First-principles data

* hexagonal NbMoN₂ (P-6m2): GGA-PBEsol DOS near EF (about ±0.2 eV) 0.434 states/eV per atom, average vF 4.994 10⁵ m/s